- gallium nitride (GaN), Cd-Mg pair (CdGa–MgGa), charge 0, spin 1, about Cs symmetry, nucleus: Ga with 4 N at 1.93 to 1.96 Å, 5.2 Å from the atom with the most spin: r2SCAN on HSE06 geometries (remark: the isotropic part lacks core polarization; in a test radical the isotropic part was over 25% off the all-electron value) isotropic ⁶⁹Ga hyperfine coupling a -33.3 MHz, axial ⁶⁹Ga hyperfine coupling b (A∥ = a + 2b) 0.96 MHz
- rutile TiO₂ (P4₂/mnm, #136), Al-Ga pair (AlTi–GaTi), charge -2, atom: Ga with 6 O at 1.96 to 1.99 Å, part of the defect: r2SCAN ΔSCF (remark: such values missed their lab check, which had only other elements) core-level Ga 2p binding-energy shift (relative to Ga on Ti's site at charge -1) 0.00 eV, initial-state part of the Ga 2p shift (relative to Ga on Ti's site at charge -1) -0.01 eV, final-state (screening) part of the Ga 2p shift (relative to Ga on Ti's site at charge -1) 0.01 eV
- a regular Si-O bond near the interface of SiO2 on GaN(1-100), 1.3 Å into the amorphous SiO2 from interface 1, total charge 0, reaction: among the atoms of Si-O + a free H atom, a step that forms O-H: RPBE (remark: one path at one site in one model; a more direct path may be much lower; not checked against measurements) energy of the transition state relative to the neutral site alone and a free H atom 0.98 eV
- Be-for-Ru substitution in amorphous Ru₇₂B₂₈, mean over sites: PBEsol on r2SCAN geometries (remark: not checked against measurements; a learned potential made the glass; sites were chosen for an easy hop of the host's atom) binding energy to a neighbouring Ru vacancy (positive if they attract) -0.18 eV, barrier to hop into a neighbouring Ru vacancy 0.46 eV